Simulation summary

According to r2SCAN, tetragonal LaNi₉Ge₄ [I4/mcm, tetragonal] has an occupation n_4s per Ge atom of 1.4, a DOS-weighted average of E − E_F over occupied Ge 4s states of -9.69 eV, an occupation n_4p per Ge atom of 3.1 and a DOS-weighted average of E − E_F over occupied Ge 4p states of -4.37 eV.
According to r2SCAN, rhombohedral BaNi₂Cu [R3m, rhombohedral] has a density of states at the Fermi level of 0.59 per eV per atom.
According to r²SCAN+rVV10, C26H30N4O9 [C2] has an n-type DOS effective mass of 14 m₀, an effective density of states at the conduction band edge at 300 K of 1.3e+21 per cm³, a gap to the next-higher conduction band of 0.00 eV, an effective hole mass of 29 m₀, a valence-band density-of-states effective mass of 14 m₀ and a VB effective density of states at 300 K of 1.3e+21 per cm³.
According to r2SCAN, Sb-121 Mossbauer data on trigonal La₂Rh₁₂Sb₇ [P-3, trigonal] has an average isomer shift relative to InSb of 2.36 mm/s.
According to r²SCAN+U, cubic Ba₂LuCrO₆ [Fm-3m, cubic] has a spontaneous magnetization of 0.086 T.
At the r²SCAN+rVV10 level, the 119Sn Mössbauer spectrum of Ca2CdSnCl8 [P2/m] shows a chemical isomer shift of tin relative to SnO₂ or CaSnO₃ of 4.41 mm/s, a ΔE_Q(Sn) of -0.24 mm/s, an electric field gradient V_zz at Sn of 2.77 ×10²¹ V/m² and an EFG asymmetry (Sn) of 0.60.
According to r2SCAN, rhombohedral Li₂SrZn₂Ge₂ [R-3m, rhombohedral] has an avg. Im ε_inter for λ from 800 to 2500 nm of 6.5.
According to r2SCAN, tetragonal TaVCo₂ [P4/mmm, tetragonal] has a shortest V–Co distance of 2.54 Å and a shortest Ta–Co distance of 2.63 Å.